Simulation summary

Formula & Space group & Functional & Energy of formation [eV per atom] \\
\hline
tetragonal Y$_{2}$SbTe & P4/mmm & PET-OMAD-S (machine-learned potential) & -1.34 \\